Relaxed structures from a DFT study of Al(acac)(CH3) adsorbed on Al-terminated NiAl(100)

They can include metastable forms and reference structures, such as a clean host or a free molecule. Learned potentials proposed many of the starting structures, and made any amorphous part.

A slab (Al49C6H10Ni36O2), relaxed in rev-vdW-DF2 with the first 48 atoms held:
103
Lattice="10.3862 0 0 -3.9947 9.5872 0 0 0 27.5" pbc="T T F"
Al 1.997 0.4 6
Al 5.992 1.198 6
Al -0.399 1.997 6
Al 3.595 2.796 6
Al 7.59 3.595 6
Al 1.198 4.394 6
Al 5.193 5.193 6
Al -1.198 5.992 6
Al 2.796 6.791 6
Al 6.791 7.59 6
Al 0.399 8.389 6
Al 4.394 9.188 6
Ni 0 0 7.44
Ni 3.995 0.799 7.44
Ni 7.989 1.598 7.44
Ni 1.598 2.397 7.44
Ni 5.593 3.196 7.44
Ni -0.799 3.995 7.44
Ni 3.196 4.794 7.44
Ni 7.19 5.593 7.44
Ni 0.799 6.392 7.44
Ni 4.794 7.19 7.44
Ni -1.598 7.989 7.44
Ni 2.397 8.788 7.44
Al 1.997 0.4 8.881
Al 5.992 1.198 8.881
Al -0.399 1.997 8.881
Al 3.595 2.796 8.881
Al 7.59 3.595 8.881
Al 1.198 4.394 8.881
Al 5.193 5.193 8.881
Al -1.198 5.992 8.881
Al 2.796 6.791 8.881
Al 6.791 7.59 8.881
Al 0.399 8.389 8.881
Al 4.394 9.188 8.881
Ni 0 0 10.321
Ni 3.995 0.799 10.321
Ni 7.989 1.598 10.321
Ni 1.598 2.397 10.321
Ni 5.593 3.196 10.321
Ni -0.799 3.995 10.321
Ni 3.196 4.794 10.321
Ni 7.19 5.593 10.321
Ni 0.799 6.392 10.321
Ni 4.794 7.19 10.321
Ni -1.598 7.989 10.321
Ni 2.397 8.788 10.321
Al 5.995 1.222 11.739
Al 7.591 3.577 11.743
Al -1.189 5.988 11.739
Al 0.386 8.386 11.728
Al 1.993 0.41 11.781
Al -0.382 1.976 11.787
Al 3.586 2.832 11.783
Al 1.227 4.377 11.787
Al 5.167 5.183 11.773
Al 2.791 6.787 11.782
Al 6.765 7.593 11.758
Al 4.419 9.192 11.771
Ni 7.185 5.563 13.12
Ni 4.008 0.819 13.197
Ni -0.783 3.974 13.163
Ni 0.813 6.38 13.234
Ni 4.737 7.183 13.248
Ni -1.641 7.974 13.208
Ni 2.378 8.822 13.153
Ni 7.99 1.587 13.265
Ni 5.623 3.205 13.299
Ni -3.932 9.574 13.314
Ni 1.601 2.368 13.374
Ni 3.175 4.893 13.378
Al -1.234 5.957 14.545
Al 0.337 8.346 14.486
Al 6.008 1.189 14.572
Al -0.429 1.995 14.648
Al 3.624 2.822 14.577
Al 7.637 3.634 14.576
Al 1.152 4.412 14.642
Al 5.236 5.219 14.627
Al 6.782 7.513 14.582
Al 4.428 9.17 14.599
Al 2.067 0.357 14.724
Al 2.758 6.923 14.807
O 0.118 8.566 16.304
O 5.905 0.897 16.428
C -0.962 9.559 16.602
Al 1.912 8.586 16.859
C 3.615 1.232 17.107
C 4.91 1.653 17.074
H 6.071 3.461 17.168
H -2.315 7.987 17.239
C -1.88 8.918 17.636
H 2.921 1.872 17.661
C 5.453 2.822 17.822
H 1.285 0.011 17.887
H 4.647 3.432 18.253
H 6.108 2.464 18.635
H -1.331 8.673 18.563
C 2.186 8.469 18.798
H 3.235 8.672 19.067
H 1.941 7.462 19.17
H 1.552 9.19 19.341

A slab (Al49C6H10Ni36O2), relaxed in rev-vdW-DF2 with the first 48 atoms held:
103
Lattice="10.3862 0 0 -3.9947 9.5872 0 0 0 27.5" pbc="T T F"
Al 1.997 0.4 6
Al 5.992 1.198 6
Al -0.399 1.997 6
Al 3.595 2.796 6
Al 7.59 3.595 6
Al 1.198 4.394 6
Al 5.193 5.193 6
Al -1.198 5.992 6
Al 2.796 6.791 6
Al 6.791 7.59 6
Al 0.399 8.389 6
Al 4.394 9.188 6
Ni 0 0 7.44
Ni 3.995 0.799 7.44
Ni 7.989 1.598 7.44
Ni 1.598 2.397 7.44
Ni 5.593 3.196 7.44
Ni -0.799 3.995 7.44
Ni 3.196 4.794 7.44
Ni 7.19 5.593 7.44
Ni 0.799 6.392 7.44
Ni 4.794 7.19 7.44
Ni -1.598 7.989 7.44
Ni 2.397 8.788 7.44
Al 1.997 0.4 8.881
Al 5.992 1.198 8.881
Al -0.399 1.997 8.881
Al 3.595 2.796 8.881
Al 7.59 3.595 8.881
Al 1.198 4.394 8.881
Al 5.193 5.193 8.881
Al -1.198 5.992 8.881
Al 2.796 6.791 8.881
Al 6.791 7.59 8.881
Al 0.399 8.389 8.881
Al 4.394 9.188 8.881
Ni 0 0 10.321
Ni 3.995 0.799 10.321
Ni 7.989 1.598 10.321
Ni 1.598 2.397 10.321
Ni 5.593 3.196 10.321
Ni -0.799 3.995 10.321
Ni 3.196 4.794 10.321
Ni 7.19 5.593 10.321
Ni 0.799 6.392 10.321
Ni 4.794 7.19 10.321
Ni -1.598 7.989 10.321
Ni 2.397 8.788 10.321
Al 1.97 0.379 11.76
Al 5.987 1.215 11.767
Al -0.407 1.964 11.76
Al 3.603 2.834 11.764
Al 7.596 3.578 11.772
Al 1.23 4.417 11.764
Al 5.197 5.189 11.765
Al -1.181 5.994 11.767
Al 2.791 6.793 11.765
Al 6.793 7.583 11.773
Al 0.382 8.387 11.772
Al 4.387 9.187 11.773
Ni 3.925 0.847 13.153
Ni 1.597 2.396 13.164
Ni -0.728 3.949 13.153
Ni 7.2 5.589 13.246
Ni 4.789 7.183 13.2
Ni 2.39 8.796 13.246
Ni 7.99 1.54 13.296
Ni 5.601 3.244 13.3
Ni 3.244 4.865 13.349
Ni 0.84 6.418 13.301
Ni -1.651 7.968 13.296
Ni 6.352 9.527 13.3
Al 1.977 0.427 14.603
Al 5.921 1.211 14.557
Al -0.366 1.989 14.603
Al 3.565 2.797 14.6
Al 7.677 3.572 14.571
Al 1.211 4.367 14.6
Al -1.159 5.931 14.557
Al 0.345 8.46 14.571
Al 5.259 5.204 14.666
Al 2.781 6.856 14.666
Al 6.777 7.572 14.71
Al 4.383 9.169 14.71
O 5.466 5.64 16.427
O 3.104 7.215 16.427
C 6.256 7.016 16.634
C 4.07 8.474 16.634
H 6.307 0.085 17.107
H -2.347 5.854 17.107
C 5.231 7.846 17.389
C 7.421 6.661 17.536
C 3.295 9.413 17.535
Al 4.124 6.187 17.578
H 7.859 0.759 17.677
H -2.322 7.545 17.677
H 2.778 4.086 18.097
H 5.677 8.515 18.134
H 7.074 6.323 18.531
H 3.118 8.963 18.531
C 3.246 4.87 18.716
H 2.452 5.321 19.331
H 3.955 4.372 19.395

A slab (Al49C6H10Ni36O2), relaxed in rev-vdW-DF2 with the first 48 atoms held:
103
Lattice="10.3862 0 0 -3.9947 9.5872 0 0 0 27.5" pbc="T T F"
Al 1.997 0.4 6
Al 5.992 1.198 6
Al -0.399 1.997 6
Al 3.595 2.796 6
Al 7.59 3.595 6
Al 1.198 4.394 6
Al 5.193 5.193 6
Al -1.198 5.992 6
Al 2.796 6.791 6
Al 6.791 7.59 6
Al 0.399 8.389 6
Al 4.394 9.188 6
Ni 0 0 7.44
Ni 3.995 0.799 7.44
Ni 7.989 1.598 7.44
Ni 1.598 2.397 7.44
Ni 5.593 3.196 7.44
Ni -0.799 3.995 7.44
Ni 3.196 4.794 7.44
Ni 7.19 5.593 7.44
Ni 0.799 6.392 7.44
Ni 4.794 7.19 7.44
Ni -1.598 7.989 7.44
Ni 2.397 8.788 7.44
Al 1.997 0.4 8.881
Al 5.992 1.198 8.881
Al -0.399 1.997 8.881
Al 3.595 2.796 8.881
Al 7.59 3.595 8.881
Al 1.198 4.394 8.881
Al 5.193 5.193 8.881
Al -1.198 5.992 8.881
Al 2.796 6.791 8.881
Al 6.791 7.59 8.881
Al 0.399 8.389 8.881
Al 4.394 9.188 8.881
Ni 0 0 10.321
Ni 3.995 0.799 10.321
Ni 7.989 1.598 10.321
Ni 1.598 2.397 10.321
Ni 5.593 3.196 10.321
Ni -0.799 3.995 10.321
Ni 3.196 4.794 10.321
Ni 7.19 5.593 10.321
Ni 0.799 6.392 10.321
Ni 4.794 7.19 10.321
Ni -1.598 7.989 10.321
Ni 2.397 8.788 10.321
Al 1.995 0.413 11.729
Al 3.603 2.789 11.739
Al 5.211 5.199 11.743
Al 6.77 7.577 11.739
Al 6.02 1.179 11.787
Al -0.411 1.996 11.781
Al 7.617 3.587 11.787
Al 1.186 4.417 11.758
Al -1.192 5.966 11.771
Al 2.796 6.819 11.773
Al 0.401 8.395 11.782
Al 4.358 9.182 11.783
Ni 3.221 4.81 13.12
Ni 4.01 0.791 13.233
Ni 1.595 2.441 13.208
Ni 5.618 3.189 13.164
Ni 0.786 6.446 13.247
Ni -1.636 7.993 13.153
Ni 6.379 9.566 13.198
Ni -0.762 3.94 13.315
Ni 7.201 5.596 13.265
Ni 4.798 7.158 13.3
Ni 8.018 1.605 13.376
Ni 2.299 8.769 13.377
Al 2.014 0.473 14.486
Al 3.614 2.842 14.545
Al 5.958 1.234 14.641
Al 7.581 3.624 14.649
Al 1.267 4.431 14.582
Al 5.176 5.134 14.576
Al -1.167 5.966 14.597
Al 2.79 6.741 14.628
Al 6.807 7.579 14.573
Al 4.381 9.15 14.578
Al -0.333 1.947 14.727
Al 0.265 8.373 14.807
O 1.728 0.59 16.305
O 7.044 7.783 16.429
C 0.396 1.203 16.605
Al -1.591 8.517 16.86
C 9.846 0.177 17.113
C 5.965 8.408 17.08
H 1.324 3.058 17.242
H 4.742 6.641 17.173
C 0.634 2.296 17.64
H 8.988 0.569 17.669
C 5.099 7.455 17.829
H -0.313 2.798 17.894
H 4.229 7.962 18.268
H 1.075 1.884 18.565
H 5.686 6.984 18.636
C -1.372 8.316 18.799
H -1.14 7.274 19.071
H -0.545 8.944 19.164
H -2.283 8.613 19.344

A slab (Al49C6H10Ni36O2), relaxed in rev-vdW-DF2 with the first 48 atoms held:
103
Lattice="10.3862 0 0 -3.9947 9.5872 0 0 0 27.5" pbc="T T F"
Al 1.997 0.4 6
Al 5.992 1.198 6
Al -0.399 1.997 6
Al 3.595 2.796 6
Al 7.59 3.595 6
Al 1.198 4.394 6
Al 5.193 5.193 6
Al -1.198 5.992 6
Al 2.796 6.791 6
Al 6.791 7.59 6
Al 0.399 8.389 6
Al 4.394 9.188 6
Ni 0 0 7.44
Ni 3.995 0.799 7.44
Ni 7.989 1.598 7.44
Ni 1.598 2.397 7.44
Ni 5.593 3.196 7.44
Ni -0.799 3.995 7.44
Ni 3.196 4.794 7.44
Ni 7.19 5.593 7.44
Ni 0.799 6.392 7.44
Ni 4.794 7.19 7.44
Ni -1.598 7.989 7.44
Ni 2.397 8.788 7.44
Al 1.997 0.4 8.881
Al 5.992 1.198 8.881
Al -0.399 1.997 8.881
Al 3.595 2.796 8.881
Al 7.59 3.595 8.881
Al 1.198 4.394 8.881
Al 5.193 5.193 8.881
Al -1.198 5.992 8.881
Al 2.796 6.791 8.881
Al 6.791 7.59 8.881
Al 0.399 8.389 8.881
Al 4.394 9.188 8.881
Ni 0 0 10.321
Ni 3.995 0.799 10.321
Ni 7.989 1.598 10.321
Ni 1.598 2.397 10.321
Ni 5.593 3.196 10.321
Ni -0.799 3.995 10.321
Ni 3.196 4.794 10.321
Ni 7.19 5.593 10.321
Ni 0.799 6.392 10.321
Ni 4.794 7.19 10.321
Ni -1.598 7.989 10.321
Ni 2.397 8.788 10.321
Al 6.01 1.196 11.74
Al 1.982 0.382 11.789
Al -0.391 1.998 11.771
Al 3.578 2.785 11.752
Al 7.601 3.609 11.774
Al 1.204 4.388 11.781
Al 5.183 5.209 11.762
Al -1.195 6 11.769
Al 2.775 6.774 11.764
Al 6.793 7.626 11.786
Al 0.393 8.347 11.766
Al 4.416 9.212 11.766
Ni 5.592 3.19 13.148
Ni 4.038 0.737 13.162
Ni 8.03 1.627 13.247
Ni -0.783 4.009 13.213
Ni 7.192 5.634 13.249
Ni 4.754 7.232 13.179
Ni 2.41 8.787 13.157
Ni 1.556 2.382 13.298
Ni 3.183 4.782 13.263
Ni -1.578 7.928 13.321
Ni -0.043 0.118 13.395
Ni 0.772 6.309 13.365
Al 3.665 2.739 14.514
Al 2.053 0.376 14.585
Al 5.995 1.178 14.577
Al 7.438 3.574 14.626
Al 5.17 5.219 14.588
Al 2.811 6.82 14.604
Al 6.725 7.625 14.588
Al 0.451 8.384 14.593
Al 4.336 9.202 14.633
Al 1.305 4.354 14.724
Al -1.241 5.934 14.685
Al -0.441 2.139 14.769
O -0.321 2.941 16.507
O -1.303 5.588 16.534
C 0.95 3.766 16.695
H 2.086 1.911 16.875
Al 8.46 3.816 16.926
C 1.932 2.858 17.416
C -0.257 5.884 17.423
H 2.913 3.35 17.521
C 0.749 4.998 17.515
H -0.622 7.987 17.58
H 1.541 5.22 18.236
C -0.469 7.112 18.235
H 1.557 2.609 18.425
C 7.91 3.689 18.804
H -1.376 7.013 18.856
H 0.392 7.305 18.888
H 7.029 4.319 19.004
H 7.634 2.654 19.058
H 8.714 3.996 19.492

A slab (Al49C6H10Ni36O2), relaxed in rev-vdW-DF2 with the first 48 atoms held:
103
Lattice="10.3862 0 0 -3.9947 9.5872 0 0 0 27.5" pbc="T T F"
Al 1.997 0.4 6
Al 5.992 1.198 6
Al -0.399 1.997 6
Al 3.595 2.796 6
Al 7.59 3.595 6
Al 1.198 4.394 6
Al 5.193 5.193 6
Al -1.198 5.992 6
Al 2.796 6.791 6
Al 6.791 7.59 6
Al 0.399 8.389 6
Al 4.394 9.188 6
Ni 0 0 7.44
Ni 3.995 0.799 7.44
Ni 7.989 1.598 7.44
Ni 1.598 2.397 7.44
Ni 5.593 3.196 7.44
Ni -0.799 3.995 7.44
Ni 3.196 4.794 7.44
Ni 7.19 5.593 7.44
Ni 0.799 6.392 7.44
Ni 4.794 7.19 7.44
Ni -1.598 7.989 7.44
Ni 2.397 8.788 7.44
Al 1.997 0.4 8.881
Al 5.992 1.198 8.881
Al -0.399 1.997 8.881
Al 3.595 2.796 8.881
Al 7.59 3.595 8.881
Al 1.198 4.394 8.881
Al 5.193 5.193 8.881
Al -1.198 5.992 8.881
Al 2.796 6.791 8.881
Al 6.791 7.59 8.881
Al 0.399 8.389 8.881
Al 4.394 9.188 8.881
Ni 0 0 10.321
Ni 3.995 0.799 10.321
Ni 7.989 1.598 10.321
Ni 1.598 2.397 10.321
Ni 5.593 3.196 10.321
Ni -0.799 3.995 10.321
Ni 3.196 4.794 10.321
Ni 7.19 5.593 10.321
Ni 0.799 6.392 10.321
Ni 4.794 7.19 10.321
Ni -1.598 7.989 10.321
Ni 2.397 8.788 10.321
Al 3.598 2.786 11.738
Al 1.986 0.412 11.776
Al 5.991 1.17 11.767
Al -0.411 1.997 11.768
Al 7.601 3.596 11.761
Al 1.194 4.42 11.772
Al 5.213 5.205 11.757
Al -1.193 5.987 11.77
Al 2.806 6.807 11.793
Al 6.78 7.583 11.76
Al 0.412 8.395 11.765
Al 4.369 9.164 11.791
Ni 5.589 3.171 13.144
Ni 7.97 1.589 13.224
Ni 1.601 2.442 13.176
Ni 3.252 4.78 13.16
Ni -1.597 8.005 13.155
Ni 6.369 9.543 13.236
Ni 3.982 0.794 13.26
Ni -0.799 4.004 13.28
Ni 7.211 5.608 13.26
Ni 0.77 6.442 13.282
Ni 4.854 7.159 13.349
Ni 2.318 8.768 13.358
Al 1.97 0.526 14.649
Al 5.973 1.233 14.617
Al -0.391 1.996 14.586
Al 3.607 2.819 14.588
Al 7.555 3.568 14.59
Al 1.251 4.404 14.608
Al 5.224 5.122 14.609
Al 2.815 6.728 14.615
Al 4.368 9.188 14.607
Al -1.204 5.95 14.654
Al 6.889 7.583 14.666
Al 0.286 8.413 14.709
O -2.768 7.615 16.398
C -1.506 6.787 16.514
C -0.245 7.642 16.727
H 0.642 6.99 16.765
Al -2.745 9.383 17.042
H 7.771 5.218 17.522
C -1.73 5.851 17.694
C -0.155 8.709 17.651
H -0.858 5.191 17.824
H 2.005 8.602 17.795
H 5.154 9.523 17.753
O -1.192 9.393 18.009
H 5.287 0.644 18.058
C 10.115 0.184 18.222
C 1.156 9.151 18.224
H -0.31 1.249 18.5
H -1.884 6.412 18.634
H 6.2 9.183 19.151
H 1.138 8.992 19.314
